Computed values

Crystal  Case  Method  Remark  Mean energy of the minority-spin Ge s level in the conduction band (above the valence band edge) [eV]  Bottom of the minority-spin Ge s level in the conduction band (above the valence band edge) [eV]  Top of the minority-spin Ge s level in the conduction band (above the valence band edge) [eV]  Filling of the minority-spin Ge s level in the conduction band [%]  Share on Ge of the minority-spin Ge s level in the conduction band [%]
bulk AlAs (F-43m) in which 3.12% of the aluminum sites are occupied by germanium (impurity density 6.8×10²⁰ cm⁻³)  periodic array of neutral dopants, at the undoped r2SCAN lattice, no spin-orbit coupling  LAK on r2SCAN geometries  not checked against measurements  2.27  2.03  2.38  2  29